formula; case; theory; remark; result
pristine α-Al2O3(0001); "surface Al atom (bonded to 3 O, and to O of the adsorbate; 0.2 Å above the adsorbate-free surface's top heavy atom) beside intact adsorbed N2O, adsorbed at an areal density of 0.73/nm²"; PBEsol ΔSCF on r2SCAN+rVV10 geometries; its calibration, in a metal, may not carry over; Al 2p3/2 binding energy (referenced to the vacuum level of the adsorbate-free surface, calibrated to one measured line) 78.84 eV
(111) surface of iridium with 25% of its fcc hollows occupied by oxygen in a 2×2 superstructure; "Al atom (in C4H10AlO; bonded to O and C, and to O and Ir of the surface) of reacted AlMe2(OiPr) (split into C4H10AlO (on Ir and O) and CH3 (on O)), adsorbed at an areal density of 0.98/nm²"; r2SCAN ΔSCF on r2SCAN+rVV10 geometries; "its lab check passed, but had no case like this; its calibration, in a metal, may not carry over; other products may be lower"; binding energy of the Al 2p3/2 photoemission line (zero at the Fermi level, calibrated using one measured line) 72.46 eV
bare AlN(10-10); "surface Al atom (bonded to 3 N, and to N of the adsorbate; level with the adsorbate-free surface's top heavy atom; one of 3 alike) beside the adsorbed product of the step Hf(NMe2)4 → Hf(NMe2)3* + NMe2*, coverage 1.08 per nm²"; HSE06 ΔSCF on r2SCAN+rVV10 geometries; "its lab check passed, but had no case like this; its calibration, in a metal, may not carry over; the product may have lower forms"; Al 2p3/2 binding energy (referenced to the vacuum level of the adsorbate-free surface, calibrated to one measured line) 77.86 eV
bare Al(111) slab; "surface Al atom (bonded to 9 Al, and to Cl of the adsorbate; 0.1 Å above the adsorbate-free surface's top heavy atom) beside reacted SiCl4 (split into Cl3Si (on Al) and Cl (on Al)), adsorbed at an areal density of 0.91/nm²"; RPBE ΔSCF on r2SCAN+rVV10 geometries; "its lab check passed, but had no case like this; other products may be lower"; "binding energy of the Al 2p3/2 photoemission line (zero at the Fermi level, calibrated using one measured line) 72.99 eV; Al 2p3/2 BE shift from the substrate signal 0.34 eV"
dehydrated amorphous SiO2 with strained, exposed Si sites and 1.4 free OH/nm²; Al atom (bonded to 2 C, and to O of the surface) of intact adsorbed AlMe3, adsorbed at an areal density of 0.69/nm²; PBEsol ΔSCF on r2SCAN+rVV10 geometries; "its lab check passed, but had no case like this; one small patch, and a learned potential made the glass; the surface is metastable, as it has a lower form; partly dissociated, with a bond stretched by over 18%; its calibration, in a metal, may not carry over; at best metastable, as a reacted form is lower"; Al 2p3/2 binding energy (referenced to the vacuum level of the adsorbate-free surface, calibrated to one measured line) 80.09 eV
bare Ru(0001) slab; Al atom (bonded to 3 C, and to 3 Ru of the surface) of intact adsorbed AlMe3, adsorbed at an areal density of 0.99/nm²; r2SCAN ΔSCF on r2SCAN+rVV10 geometries; "its lab check passed, but had no case like this; its calibration, in a metal, may not carry over; at best metastable, as a reacted form is lower"; binding energy of the Al 2p3/2 photoemission line (zero at the Fermi level, calibrated using one measured line) 72.62 eV
clean NiAl(110) slab; "surface Al atom (bonded to 6 Ni and 2 Al, and to N of the adsorbate; 0.4 Å above the adsorbate-free surface's top heavy atom; one of 2 alike) beside intact adsorbed Hf(NMe2)4, adsorbed at an areal density of 1.08/nm²"; RPBE ΔSCF on r2SCAN+rVV10 geometries; "its lab check passed, but had no case like this; its calibration, in a metal, may not carry over"; binding energy of the Al 2p3/2 photoemission line (zero at the Fermi level, calibrated using one measured line) 72.68 eV
clean RuAl(110) slab; "Al atom (in C4H10AlO; bonded to O and C, and to 2 Ru of the surface) of reacted AlMe2(OiPr) (split into C4H10AlO (on Al and Ru) and CH3 (on Ru)), adsorbed at an areal density of 1.00/nm²"; PBEsol ΔSCF on r2SCAN+rVV10 geometries; "its lab check passed, but had no case like this; its calibration, in a metal, may not carry over; other products may be lower"; binding energy of the Al 2p3/2 photoemission line (zero at the Fermi level, calibrated using one measured line) 72.43 eV